r²SCAN+rVV10 gives an initially uncovered monoclinic-phase ZrO2 (-111) facet following adsorption of 1.5 HCl per square nanometre (1.33 nm² slab cell) a mean Bader charge of added Cl bonded to 1 Zr of -0.73 e and a mean length of the Cl-Zr bonds formed by added Cl with Zr coordination number 1 of 2.588 angstrom.